With r2SCAN+rVV10, we obtain for TiRb2Sb2S6 (R-3) an enthalpy of formation of -1.03 eV/atom.

With r²SCAN, we obtain for Li2ZrS3 (C2/c) an enthalpy of formation of -1.71 eV/atom.

With r2SCAN+U, we obtain for VSiO7P (P1) an enthalpy of formation of -2.50 eV/atom.

With r2SCAN+rVV10, we obtain for beta-ZrBaF6 an enthalpy of formation of -4.20 eV/atom.